Simulation summary

TiV3O8 (P1), at 600 K by r²SCAN+U → median free path (heat carriers) 13 nm, median speed (heat carriers) 3.7 km/s, median lifetime (heat carriers) 3.2 ps
Pb3TiO5 (P21), at 300 K by DFT (r2SCAN) → median free path (heat carriers) 18 nm, median speed (heat carriers) 1.5 km/s, median lifetime (heat carriers) 12 ps
CaGe₄O₉ (C2), T = 600 K by DFT (r2SCAN) → median free path (heat carriers) 11 nm, median speed (heat carriers) 3.1 km/s, median lifetime (heat carriers) 3.0 ps
Sc₃BO₆ (Cmc2₁), T = 600 K by DFT (r2SCAN) → median free path (heat carriers) 9.6 nm, median speed (heat carriers) 4.2 km/s, median lifetime (heat carriers) 1.9 ps
ZnCr2O4 (Fd-3m), at 600 K by r²SCAN+U → median free path (heat carriers) 92 nm, median speed (heat carriers) 3.7 km/s, median lifetime (heat carriers) 21 ps
Sc₃Al₅O₁₂ (Ia3̄d), T = 600 K by DFT (r2SCAN) → median free path (heat carriers) 17 nm, median speed (heat carriers) 4.9 km/s, median lifetime (heat carriers) 3.1 ps
Gd₃AlVS₇ (P6₃), T = 300 K by DFT (r2SCAN) → median free path (heat carriers) 41 nm, median speed (heat carriers) 2.3 km/s, median lifetime (heat carriers) 15 ps
Na₄TiO₄ (P1̄), T = 600 K by DFT (r2SCAN) → median free path (heat carriers) 8.9 nm, median speed (heat carriers) 3.2 km/s, median lifetime (heat carriers) 2.5 ps